Simulation summary

## Na2HgGeO4 (space group Pmm2), at 3 GPa
GGA-PBEsol results
longest distance from Na to its first shell of neighbours: 2.364 Å
change in volume: -2.668 %

## orthorhombic Na2ZnBr4 (space group Pnma), under biaxial strain of -0.75% in the (001) plane
r²SCAN results
longest distance from Na to its first shell of neighbours: 3.000 Å
strain normal to the (001) plane: 0.541 %

## orthorhombic Na2AgCuO4 (space group Amm2), under biaxial strain of +0.5% in the (100) plane
GGA-PBE results
longest distance from Na to its first shell of neighbours: 2.619 Å
strain normal to the (100) plane: -0.106 %

## monoclinic NaN3 (space group C2/m), under 3 GPa
GGA-PBEsol results
longest distance from Na to its first shell of neighbours: 2.439 Å
change in volume: -12.69 %

## orthorhombic NaH2AlCO5 (space group Imma), -1% [001] uniaxial strain
GGA-PBEsol results
longest distance from Na to its first shell of neighbours: 2.455 Å
mean transverse strain: 0.376 %

## orthorhombic NaCd (space group Pmmn), +1.2% [100] uniaxial strain
GGA-PBEsol results
longest distance from Na to its first shell of neighbours: 3.463 Å
mean transverse strain: -0.183 %

## orthorhombic Na3Sb (space group Pmm2), +0.8% [010] uniaxial strain
r²SCAN results
longest distance from Na to its first shell of neighbours: 3.744 Å
mean transverse strain: -0.141 %

## orthorhombic NaZnHBr2 (space group Pmmm), under 15 GPa
GGA-PBEsol results
longest distance from Na to its first shell of neighbours: 2.847 Å
change in volume: -20.60 %

## orthorhombic Na2CuP (space group Cmcm), -1.2% [100] uniaxial strain
GGA-PBEsol results
longest distance from Na to its first shell of neighbours: 3.258 Å
mean transverse strain: 0.097 %

## Na5H7Se4O18 (space group P-1), +1.2% biaxial strain in the (010) plane
r²SCAN results
longest distance from Na to its first shell of neighbours: 2.917 Å
strain normal to the (010) plane: -0.913 %

## monoclinic NaOH (space group P21/m), -1% [100] uniaxial strain
GGA-PBE results
longest distance from Na to its first shell of neighbours: 2.440 Å
mean transverse strain: 0.261 %

## orthorhombic ordered AgNaCl1.5Br0.5 (space group Pmm2), under biaxial strain of +0.8% in the (001) plane
GGA-PBE results
longest distance from Na to its first shell of neighbours: 2.994 Å
strain normal to the (001) plane: -0.785 %

## orthorhombic Na4SeSO8 (space group F222), -3.6% [100] uniaxial strain
r²SCAN results
longest distance from Na to its first shell of neighbours: 2.583 Å
mean transverse strain: 1.104 %

## monoclinic ordered NaSbTe0.5Se1.5 (space group Pm), under biaxial strain of -2% in the (001) plane
GGA-PBEsol results
longest distance from Na to its first shell of neighbours: 3.148 Å
strain normal to the (001) plane: 1.909 %

## monoclinic Na2CuF4 (space group P21/c), +1% [010] uniaxial strain
GGA-PBE results
longest distance from Na to its first shell of neighbours: 2.734 Å
mean transverse strain: -0.336 %

## monoclinic ordered K0.5Na0.5Pt2Se1.5S1.5 (space group Cm), under biaxial strain of -1.6% in the (001) plane
GGA-PBE results
longest distance from Na to its first shell of neighbours: 3.139 Å
strain normal to the (001) plane: 1.709 %